Calculations on Rh on Ti's site in rutile TiO2 [P42/mnm] (charge +1, spin 1, about Cs symmetry, nucleus: Ti with 6 O at 1.92 to 2.04 Å, 2.99 Å from the atom with the most spin, mean of 2 alike) with r2SCAN on HSE06 geometries (remark: not checked against measurements) yield a quadrupole coupling eQVzz/h of ⁴⁷Ti of -21.1 MHz.